First-principles data

DFT-r2SCAN gives KCl2F8 (I422) a volume of 17.9 Å^3/atom.